First-principles data

Crystal & Space group & Theory & Result \\
\hline
tetragonal Mg4Rh3Cu & No. 139 & r²SCAN & average partial charge on magnesium by Bader partitioning 1.58 e; average partial charge on rhodium by Bader partitioning -1.78 e; average partial charge on copper by Bader partitioning -0.96 e \\
PtCu2Au5 & Pbam & r²SCAN & average partial charge on platinum by Bader partitioning -0.26 e; average partial charge on copper by Bader partitioning 0.44 e; average partial charge on gold by Bader partitioning -0.12 e \\
cubic Ba2AgIrO6 & No. 225 & r²SCAN & average partial charge on silver by Bader partitioning 1.04 e; average partial charge on barium by Bader partitioning 1.62 e; average partial charge on iridium by Bader partitioning 2.23 e; average partial charge on oxygen by Bader partitioning -1.09 e \\
orthorhombic NaAg3F4 & No. 59 & r²SCAN & average partial charge on sodium by Bader partitioning 0.90 e; average partial charge on silver by Bader partitioning 0.73 e; average partial charge on fluorine by Bader partitioning -0.77 e \\
tetragonal MgIrGe & No. 129 & r²SCAN & average partial charge on magnesium by Bader partitioning 1.61 e; average partial charge on iridium by Bader partitioning -1.20 e; average partial charge on germanium by Bader partitioning -0.41 e \\
Li2B2S5 & Cmcm & r²SCAN & average partial charge on lithium by Bader partitioning 0.90 e; average partial charge on boron by Bader partitioning 1.79 e; average partial charge on sulfur by Bader partitioning -1.08 e \\
V6Mn5Ir & Immm & r²SCAN & average partial charge on vanadium by Bader partitioning 0.71 e; average partial charge on manganese by Bader partitioning -0.44 e; average partial charge on iridium by Bader partitioning -2.07 e \\
monoclinic Sc6SnSe3 & No. 11 & r²SCAN & average partial charge on scandium by Bader partitioning 1.24 e; average partial charge on tin by Bader partitioning -2.25 e; average partial charge on selenium by Bader partitioning -1.73 e \\
rhombohedral La3MgZn4 & No. 166 & r²SCAN & average partial charge on lanthanum by Bader partitioning 1.15 e; average partial charge on magnesium by Bader partitioning 1.34 e; average partial charge on zinc by Bader partitioning -1.19 e \\
monoclinic InCl4 & No. 12 & r2SCAN+rVV10 & average partial charge on indium by Bader partitioning 1.74 e; average partial charge on chlorine by Bader partitioning -0.44 e \\
monoclinic La4Cu2Ag5 & No. 10 & r²SCAN & average partial charge on lanthanum by Bader partitioning 1.44 e; average partial charge on copper by Bader partitioning -0.74 e; average partial charge on silver by Bader partitioning -0.85 e \\
monoclinic La8InGa2 & No. 12 & r²SCAN & average partial charge on lanthanum by Bader partitioning 0.65 e; average partial charge on indium by Bader partitioning -1.69 e; average partial charge on gallium by Bader partitioning -1.74 e \\
Remeika phase Sm3Co4Sn13 & - & r²SCAN & average partial charge on samarium by Bader partitioning 1.47 e; average partial charge on cobalt by Bader partitioning -0.56 e; average partial charge on tin by Bader partitioning -0.17 e \\
monoclinic Nb2NiS4 & No. 12 & r²SCAN & average partial charge on nickel by Bader partitioning 0.75 e; average partial charge on niobium by Bader partitioning 1.57 e; average partial charge on sulfur by Bader partitioning -0.97 e \\
WMoSn & I4/mmm & r²SCAN & average partial charge on tungsten by Bader partitioning 0.06 e; average partial charge on molybdenum by Bader partitioning 0.01 e; average partial charge on tin by Bader partitioning -0.07 e \\
orthorhombic KZrVF7 & No. 52 & r2SCAN+U & average partial charge on potassium by Bader partitioning 0.92 e; average partial charge on zirconium by Bader partitioning 2.88 e; average partial charge on vanadium by Bader partitioning 1.65 e; average partial charge on fluorine by Bader partitioning -0.78 e \\
K2U2O7 & Imma & r²SCAN & average partial charge on potassium by Bader partitioning 0.88 e; average partial charge on uranium by Bader partitioning 3.02 e; average partial charge on oxygen by Bader partitioning -1.11 e \\
orthorhombic LiYNpS4 & No. 74 & r2SCAN+rVV10 & average partial charge on lithium by Bader partitioning 0.91 e; average partial charge on yttrium by Bader partitioning 2.03 e; average partial charge on neptunium by Bader partitioning 2.06 e; average partial charge on sulfur by Bader partitioning -1.25 e \\
orthorhombic K2Mn(SO4)F3 & No. 60 & r2SCAN+U & average partial charge on potassium by Bader partitioning 0.91 e; average partial charge on manganese by Bader partitioning 2.01 e; average partial charge on sulfur by Bader partitioning 4.07 e; average partial charge on oxygen by Bader partitioning -1.41 e; average partial charge on fluorine by Bader partitioning -0.75 e \\
rhombohedral LiPb2InI6 & No. 146 & r2SCAN+rVV10 & average partial charge on lithium by Bader partitioning 0.91 e; average partial charge on lead by Bader partitioning 1.02 e; average partial charge on indium by Bader partitioning 0.63 e; average partial charge on iodine by Bader partitioning -0.60 e \\
tetragonal Y4Ir3Au & No. 123 & r²SCAN & average partial charge on yttrium by Bader partitioning 1.70 e; average partial charge on iridium by Bader partitioning -1.81 e; average partial charge on gold by Bader partitioning -1.40 e \\
Sb2AsP & Pm & r2SCAN+rVV10 & average partial charge on antimony by Bader partitioning 0.55 e; average partial charge on arsenic by Bader partitioning -0.45 e; average partial charge on phosphorus by Bader partitioning -0.65 e \\
orthorhombic Tl2PbBr4 & No. 55 & r2SCAN+rVV10 & average partial charge on thallium by Bader partitioning 0.69 e; average partial charge on lead by Bader partitioning 1.20 e; average partial charge on bromine by Bader partitioning -0.65 e \\
double perovskite Ca2FeWO6 & No. 14 & r2SCAN+U & average partial charge on calcium by Bader partitioning 1.61 e; average partial charge on iron by Bader partitioning 1.51 e; average partial charge on tungsten by Bader partitioning 3.17 e; average partial charge on oxygen by Bader partitioning -1.32 e \\